DFT results

We ran DFT (LDA) on rhombohedral tungsten disulfide (6 GPa) and found that its calculated bandgap energy is 0.48 eV. In the lab, WS2 (3R, R3m) at ambient pressure shows an optical gap of 2.07 eV.